ZrTi4Nb3N8 (No. 160), P = 20 GPa; r2SCAN meta-GGA; volumetric strain: -5.745 %
SnGe2Te3 (No. 123), P = 8 GPa; r2SCAN meta-GGA; volumetric strain: -12.00 %
La2ScAlO6 (P4/mmm), at 2.5 GPa; DFT (PBEsol); volumetric strain: -1.272 %
WS2 (No. 194), P = 1 GPa; PBE+D3(BJ); volumetric strain: -1.743 %
ScAg4 (No. 87), P = 8 GPa; DFT (PBEsol); volumetric strain: -5.897 %
Pb2HfSnO6 (No. 123), P = 15 GPa; r2SCAN meta-GGA; volumetric strain: -6.913 %
AlBP2 (No. 164), P = 1 GPa; PBE+D3(BJ); volumetric strain: -1.045 %
NbReS4 (P-6m2), at 1.5 GPa; rev-vdW-DF2; volumetric strain: -2.831 %
GeBi2S2Te2 (No. 119), P = 2 GPa; r2SCAN meta-GGA; volumetric strain: -3.705 %
SnSi4CGe4 (No. 160), P = 3 GPa; DFT-LDA; volumetric strain: -3.336 %
Fe6GaSn (No. 123), P = 5 GPa; DFT (PBEsol); volumetric strain: -2.422 %
PbMg3S4 (R3m), at 1 GPa; DFT (PBE); volumetric strain: -2.017 %
Si3GeSn2 (No. 119), P = 2 GPa; DFT (PBEsol); volumetric strain: -2.761 %
CaCu2O2 (No. 141), P = 10 GPa; DFT (PBE); volumetric strain: -10.66 %
Ge2ZrTiO6 (P4/mmm), at 8 GPa; DFT (PBE); volumetric strain: -4.348 %
ZnGeSi2N4 (I-4), at 6 GPa; DFT (PBEsol); volumetric strain: -3.167 %
ScZrCo2In (Cmmm), at 5 GPa; DFT-LDA; volumetric strain: -3.279 %
Li2CaSiO4 (No. 121), P = 10 GPa; DFT (PBEsol); volumetric strain: -8.310 %
BaTiO2S (No. 123), P = 5 GPa; DFT (PBEsol); volumetric strain: -3.686 %
Hg2NBr (R3m), at 2 GPa; PBE+D3(BJ); volumetric strain: -4.275 %
SnGe5Si2 (No. 160), P = 3 GPa; DFT (PBE); volumetric strain: -4.417 %
CrFe4B2Si (No. 140), P = 10 GPa; DFT (PBEsol); volumetric strain: -4.123 %
stannite-type Cu2ZnSnSe4, P = 6 GPa; DFT (PBEsol); volumetric strain: -7.292 %
In2SeS (No. 160), P = 4 GPa; PBE+D3(BJ); volumetric strain: -9.254 %
LaYIn2O6 (No. 156), P = 3 GPa; r2SCAN meta-GGA; volumetric strain: -2.016 %
rhombohedral Sb (R-3m), at 1.5 GPa; DFT (PBE); volumetric strain: -3.890 %
NbRuN2 (No. 174), P = 4.5 GPa; DFT (PBEsol); volumetric strain: -1.410 %
CoNiSi4 (No. 123), P = 1.5 GPa; DFT (PBEsol); volumetric strain: -0.811 %
PdTe2 (P-3m1), at 1.5 GPa; DFT (PBEsol); volumetric strain: -2.076 %
TiTa2NbN4 (No. 160), P = 2 GPa; r2SCAN meta-GGA; volumetric strain: -0.586 %
MoSi2-type Au2Al (No. 139), P = 12 GPa; DFT (PBEsol); volumetric strain: -6.332 %
Ni2AsSb (No. 187), P = 2 GPa; DFT (PBE); volumetric strain: -1.584 %